Computed values

potassium iron selenide (KFe2Se3) (Cmcm, orthorhombic) / r2SCAN meta-GGA / conduction-band density-of-states effective mass 6.5 m0 / effective density of states at the conduction band edge at 300 K 4.1e+20 cm^-3 / energy separation to the next conduction band of the same spin 0.00 eV / mh* 1.4 m0 / hole DOS mass mdh 2.1 m0 / Nv at 300 K 7.6e+19 cm^-3
silver bismuth oxide (Ag5Bi2O6) (P-31m, trigonal) / r2SCAN meta-GGA / electric field gradient Vzz at Bi 5.75 ×10²¹ V/m² / Bi quadrupolar asymmetry parameter ηQ 0.00 / magnitude of e²qQ/h at the Bi site 58.7 MHz / highest nuclear quadrupole resonance frequency of bismuth 9.78 MHz / electric field gradient Vzz at O -2.74 ×10²¹ V/m² / O quadrupolar asymmetry parameter ηQ 0.78